Relaxed structures from a DFT study of W substituting for Ni at the Σ5 (210)[001] symmetric tilt grain boundary in CsCl-type NiAl

They can include metastable forms and reference structures, such as a clean host or a free molecule. Learned potentials proposed many of the starting structures, and made any amorphous part.

A bicrystal and its third vector (Al88Ni87W), relaxed in r2SCAN:
176
Lattice="5.7275 6.4036 0.0031 -5.7275 6.4036 0.0031 0.0001 0.0138 28.8822" pbc="T T T"
Al -2.149 4.381 0.739
Al 0.714 4.382 0.745
Al 3.578 4.384 0.742
Al 0.715 10.786 0.745
Ni -3.578 6.162 1.602
Ni -0.721 6.162 1.602
Ni 2.144 6.163 1.605
Ni 5.013 6.163 1.602
Al 0.717 1.707 1.886
Al -2.149 8.112 1.885
Al 0.712 8.11 1.886
Al 3.578 8.109 1.884
Ni -0.718 3.597 2.631
Ni 2.146 3.603 2.636
Ni -0.718 10.006 2.636
Ni 2.147 10 2.635
Al -2.149 5.522 3.387
Al 0.709 5.526 3.386
Al 3.578 5.528 3.381
Al 0.719 11.929 3.386
Ni -0.713 1.101 3.917
Ni -3.576 7.508 3.921
Ni -0.723 7.508 3.918
Ni 2.142 7.505 3.92
Al -2.149 2.976 4.573
Al 0.72 2.979 4.575
Al -2.149 9.386 4.577
Al 0.709 9.383 4.575
Ni -3.581 4.869 5.263
Ni -0.717 4.869 5.263
Ni 2.145 4.884 5.259
Ni -0.717 11.288 5.259
Al -5.003 6.82 5.873
Al -2.149 6.814 5.874
Al 0.704 6.82 5.87
Al 3.578 6.824 5.862
Ni -0.707 2.322 6.473
Ni -3.572 8.725 6.488
Ni -0.727 8.725 6.485
Ni 2.135 8.725 6.476
Al -2.149 4.254 7.17
Al 0.724 4.256 7.172
Al 3.578 4.261 7.169
Al 0.705 10.66 7.172
Ni -3.579 6.183 7.816
Ni -0.719 6.183 7.816
Ni 2.146 6.209 7.793
Ni 5.011 6.209 7.79
Al 0.732 1.715 8.432
Al -2.149 8.11 8.441
Al 0.696 8.119 8.432
Al 3.578 8.138 8.4
Ni 2.158 3.649 9.099
Ni -0.702 3.652 9.085
Ni -0.73 10.053 9.099
Ni 2.131 10.056 9.088
Al 0.734 5.563 9.726
Al 3.578 5.566 9.72
Al 0.695 11.966 9.726
Al -2.149 5.545 9.754
Ni -0.748 1.121 10.318
Ni 2.177 7.525 10.322
Ni -3.564 7.442 10.404
Ni -0.735 7.442 10.401
Al -2.149 3.049 10.971
Al 0.728 2.991 10.978
Al -2.149 9.372 10.988
Al 0.7 9.394 10.978
Ni -3.629 4.907 11.687
Ni -0.67 4.907 11.688
Ni 2.175 4.88 11.669
Ni -0.746 11.284 11.669
Al -5.11 6.863 12.216
Al 0.812 6.863 12.213
Al 3.578 6.848 12.275
Al -2.149 6.753 12.423
Ni -0.76 2.399 12.825
Ni -3.575 8.677 12.832
Ni -0.724 8.677 12.829
Ni 2.188 8.803 12.828
Al 0.78 4.111 13.624
Al 3.578 4.155 13.646
Al 0.648 10.515 13.623
Al -2.149 4.304 13.728
Ni -3.902 6.089 14.04
Ni -0.397 6.089 14.04
Ni 2.182 6.086 14.078
Ni 4.974 6.085 14.075
Al -0.756 2.023 15.184
Al 2.185 8.427 15.187
Al -3.713 8.582 15.213
Al -0.585 8.582 15.209
W -2.149 6.609 15.629
Ni -5.058 6.673 16.081
Ni 0.76 6.673 16.078
Ni 3.578 6.655 16.065
Al -3.647 4.653 16.362
Al -0.652 4.653 16.362
Al 2.159 4.715 16.355
Al -0.73 11.119 16.355
Ni -2.149 2.795 17.116
Ni 0.682 2.808 17.134
Ni -2.149 9.196 17.071
Ni 0.747 9.212 17.134
Al -3.567 7.284 17.825
Al -0.731 7.284 17.822
Al -0.735 0.878 17.871
Al 2.164 7.282 17.874
Ni -2.149 5.316 18.302
Ni 0.715 5.306 18.392
Ni 3.578 5.282 18.373
Ni 0.713 11.71 18.392
Al 2.15 3.424 19.04
Al -0.722 9.828 19.04
Al -0.727 3.436 19.058
Al 2.156 9.839 19.061
Ni 0.727 1.53 19.712
Ni -2.149 7.929 19.726
Ni 0.702 7.934 19.712
Ni 3.578 7.944 19.752
Al -3.576 5.989 20.318
Al -0.723 5.99 20.318
Al 2.148 5.992 20.336
Al 5.009 5.992 20.333
Ni 3.578 4.086 20.943
Ni -2.149 4.09 20.959
Ni 0.718 4.088 20.951
Ni 0.711 10.492 20.951
Al -0.71 2.149 21.635
Al -3.58 8.551 21.636
Al -0.718 8.551 21.633
Al 2.139 8.553 21.638
Ni -5.008 6.609 22.27
Ni -2.149 6.601 22.267
Ni 0.709 6.609 22.267
Ni 3.578 6.616 22.274
Al -3.584 4.688 22.894
Al -0.715 4.688 22.894
Al 2.148 4.691 22.895
Al -0.72 11.095 22.895
Ni -2.149 9.153 23.549
Ni -2.149 2.746 23.557
Ni 0.718 2.753 23.554
Ni 0.71 9.156 23.554
Al -0.713 0.848 24.194
Al -3.579 7.252 24.2
Al -0.719 7.252 24.197
Al 2.142 7.252 24.197
Ni -2.149 5.338 24.828
Ni 0.713 5.34 24.835
Ni 3.578 5.345 24.83
Ni 0.716 11.744 24.835
Al -0.716 3.408 25.427
Al 2.149 3.411 25.429
Al -0.72 9.814 25.429
Al 2.145 9.811 25.43
Ni 0.717 1.521 26.141
Ni -2.149 7.927 26.145
Ni 0.712 7.924 26.141
Ni 3.578 7.922 26.138
Al -3.58 5.98 26.761
Al -0.719 5.98 26.761
Al 2.144 5.982 26.765
Al 5.012 5.982 26.762
Ni -2.149 4.054 27.261
Ni 0.714 4.055 27.267
Ni 3.578 4.06 27.264
Ni 0.715 10.458 27.267
Al -0.718 2.238 28.131
Al -3.581 8.645 28.138
Al -0.718 8.646 28.135
Al 2.147 8.641 28.134
Ni -5.009 6.734 28.541
Ni -2.149 6.735 28.536
Ni 0.711 6.734 28.538
Ni 3.578 6.733 28.534

A bicrystal and its third vector (Al44Ni43W), relaxed in r2SCAN:
88
Lattice="5.7275 0 0 2.8638 6.4036 0.0081 0.0001 0.0364 28.9366" pbc="T T T"
Al 3.58 4.396 0.746
Al 6.444 4.396 0.744
Ni 5.013 6.176 1.606
Ni 7.874 6.176 1.606
Al 3.58 1.722 1.887
Al 6.444 1.721 1.885
Ni 2.147 3.615 2.637
Ni 5.012 3.615 2.637
Al 3.58 5.54 3.388
Al 6.444 5.54 3.388
Ni 2.148 1.118 3.919
Ni 5.012 1.118 3.919
Al 3.58 2.993 4.575
Al 6.444 2.993 4.578
Ni 5.011 4.89 5.265
Ni 7.876 4.89 5.265
Al 0.716 0.43 5.867
Al 3.58 0.429 5.869
Ni 2.151 2.335 6.479
Ni 5.009 2.335 6.479
Al 3.58 4.267 7.178
Al 6.444 4.268 7.173
Ni 5.01 6.206 7.802
Ni 7.877 6.206 7.802
Al 3.58 1.73 8.433
Al 6.444 1.733 8.415
Ni 2.144 3.661 9.103
Ni 5.015 3.661 9.103
Al 3.58 5.57 9.741
Al 6.444 5.574 9.721
Ni 2.118 1.103 10.352
Ni 5.042 1.103 10.352
Al 3.58 3.025 10.989
Al 6.444 3.005 11.001
Ni 5.014 4.913 11.68
Ni 7.873 4.913 11.68
Al 3.58 0.467 12.16
Al 0.716 0.434 12.359
Ni 2.181 2.349 12.854
Ni 4.978 2.349 12.854
Al 6.444 4.12 13.615
Al 3.58 4.296 13.711
Ni 5.208 6.123 14.039
Ni 7.68 6.123 14.039
Al 2.226 2.238 15.242
Al 4.934 2.238 15.242
W 0.716 0.255 15.726
Ni 3.58 0.336 16.084
Al 5.06 4.718 16.452
Al 7.827 4.718 16.452
Ni 6.444 2.847 17.153
Ni 3.58 2.857 17.211
Al 2.134 0.926 17.889
Al 5.026 0.926 17.889
Ni 3.58 5.365 18.409
Ni 6.444 5.347 18.452
Al 2.147 3.478 19.12
Al 5.013 3.478 19.12
Ni 0.716 1.585 19.79
Ni 3.58 1.566 19.76
Al 5.009 6.041 20.388
Al 7.878 6.041 20.388
Ni 3.58 4.144 21.007
Ni 6.444 4.132 21.025
Al 2.156 2.196 21.69
Al 5.003 2.196 21.69
Ni 0.716 0.257 22.331
Ni 3.58 0.253 22.328
Al 2.15 4.74 22.956
Al 5.009 4.74 22.956
Ni 3.58 2.801 23.616
Ni 6.444 2.8 23.606
Al 2.149 0.901 24.255
Al 5.011 0.901 24.255
Ni 3.58 5.394 24.892
Ni 6.444 5.395 24.89
Al 2.147 3.463 25.486
Al 5.012 3.463 25.486
Ni 0.716 1.576 26.195
Ni 3.58 1.577 26.2
Al 5.011 6.037 26.822
Al 7.876 6.037 26.822
Ni 3.58 4.112 27.323
Ni 6.444 4.113 27.321
Al 2.147 2.298 28.191
Al 5.013 2.298 28.191
Ni 0.716 0.389 28.592
Ni 3.58 0.389 28.592
